Formula; Method; Remark; Result
Zr3Au on 4H-SiC(0001); r2SCAN with HSE06 band edges; this method failed its lab check; "electron injection barrier 1.13 eV; hole injection barrier 2.01 eV"
LaYO3 (100) (Pnma) covered by YGe (010) (Cmcm); r2SCAN+rVV10 with HSE06 band edges; this method failed a lab check: a barrier's change between two metals on one substrate; "electron injection barrier 2.25 eV; hole injection barrier 4.10 eV"
NiB on Ge(110); r2SCAN with HSE06 band edges; this method failed its lab check; "electron injection barrier 0.50 eV; hole injection barrier 0.16 eV"
Ti0.7Hf0.3O1.71N0.19/4H-SiC insulator-semiconductor interface; r2SCAN with hybrid band edges; "a learned potential made the glass; this method failed a lab check: barrier for electrons"; barrier height for electrons going from 4H-SiC to Ti0.7Hf0.3O1.71N0.19 -0.443 eV
Cu2Sb on Ge(001); r2SCAN with HSE06 band edges; this method failed its lab check; "electron injection barrier 0.56 eV; hole injection barrier 0.09 eV"
SrZnO2 (001) (Pnma) covered by YB6 (111) (Pm-3m); r2SCAN+rVV10 with HSE06 band edges; this method failed a lab check: a barrier's change between two metals on one substrate; "electron injection barrier 0.26 eV; hole injection barrier 3.60 eV"
ErSi on InGaP2(001); r2SCAN with HSE06 band edges; "this method failed a lab check: a barrier's change between two contacts on one III–V crystal; this method failed a lab check: a barrier's change between two nitrides or other such compounds on Si or Ge; 4f levels left out"; "electron injection barrier 0.54 eV; hole injection barrier 1.19 eV"
Si3N4 (10-10) (P63/m) covered by NbB (111) (Cmcm); r2SCAN+rVV10 with HSE06 band edges; this method failed a lab check: a barrier's change between two metals on one substrate; "electron injection barrier 2.87 eV; hole injection barrier 2.92 eV"